We ran RS-DDH on substitutional W on the Si site (site 4 of 5) in 15R-CSi in R3m (1-in-35 replacement) and found that its theoretical widest DOS gap near the Fermi level E_F is 1.393 eV, its theoretical E_gap (HOMO-LUMO) is 1.343 eV, its total spin magnetic moment of the cell is 2 μ_B and its largest on-site spin moment is 1.327 μ_B. As measured, undoped CSi (15R, R3m) has a band gap of 2.9 eV (300 K).